Simulation summary

Calculations on intermetallic Sc4Pt3Zn (P4/mmm, No. 123) with PBEsol yield a calculated density of 9.893 g cm⁻³, a ⟨d_NN⟩ of 2.823 angstrom, a lattice parameter a of 3.308 angstrom, a length of lattice vector c of 12.74 angstrom and a mean bond length between the Pt site and its 8 nearest neighbours of 2.821 angstrom. With DD-RSH-CAM, we obtain for the hafnium oxide HfO3 (Cmcm, No. 63) a strong-absorption edge at α = 10 × 10⁴ cm⁻¹ of 10.16 eV, a spectral reflectance at 589 nm of 7.940 %, a refractive index n (λ = 589 nm) of 1.785, an extinction coefficient at 589 nm of 0.000, a refractive index n (λ = 193 nm) of 1.918 and an extinction coefficient at 193 nm of 0.000. Calculations on intermetallic Fe3Rh (Fm-3m, No. 225) with PBEsol yield a calculated density of 9.242 g cm⁻³, a ⟨d_NN⟩ of 2.508 angstrom, a lattice parameter a of 5.793 angstrom and a mean bond length between the Rh site and its 8 nearest neighbours of 2.508 angstrom. Calculations on the magnesium chromium tantalum nitride Mg2CrTaN4 (P2/m, No. 10) with HSE06 yield a minimum first-shell coordination distance d_min of Mg of 2.178 angstrom and a maximum first-shell Mg–neighbour separation r_max of 2.220 angstrom. With HSE06, we obtain for the silver gold zinc oxide Ag3AuZn2O8 (P-1, No. 2) a calculated E_g of 2.1 eV. With rVV10, we obtain for intermetallic MnIrCoAl (P4/nmm, No. 129) (remark: without LO-TO splitting) a maximum zone-center phonon frequency (no LO-TO splitting) of 343 cm-1. With MACE-MPA-0 (machine-learned potential), we obtain for BaSrYFeO6 (F-43m) a longitudinal wave speed c_L in a polycrystal of 5.715 km s⁻¹, a polycrystalline transverse sound velocity of 3.070 km s⁻¹ and a θ_D from elastic constants of 422.4 K. Calculations on TlGaSSe (P63mc, No. 186) (+3.6% uniaxial deformation along [11-20]) with HSE06+D3 yield a cell volume per atom of 27 Å^3/atom. Calculations on intermetallic MoCo4Al5 (P4/mmm, No. 123) with HISS yield a calculated E_g of 0.0 eV. Calculations on ordered Cd0.75Hg0.25Se0.25S0.75 (Imm2, No. 44) with PBEsol yield a cell volume per atom of 26 Å^3/atom. Calculations on PdSe2Br6 (P-1, No. 2) with optB88-vdW (remark: doubtful) yield a m_h* (harmonic average over directions) of 0.849 m_e. With r2SCAN+rVV10, we obtain for Au4BSi (C2/m) (remark: doubtful: it includes the strain energy of another functional's geometry) a ΔE_f of 0.3 eV/atom. Calculations on Ta2MoSe2Te4 (P3m1) with r2SCAN-L yield a calculated E_g of 0.0 eV. With HISS, we obtain for Mn6Te5S (R3, No. 146) a calculated direct band gap of 2.017 eV and a largest single-site spin moment (m_max) of 4.620 μ_B. Calculations on YbHOSe (P21/m, No. 11) with PBEsol yield a bulk elastic modulus of 73 GPa. Calculations on the indium copper bismuth antimonide In2Cu2BiSb (P-4m2, No. 115) with PET-MAD-S 1.6 (machine-learned potential) yield a softest optical mode frequency at q = 0 (negative if unstable) of 45.44 cm-1.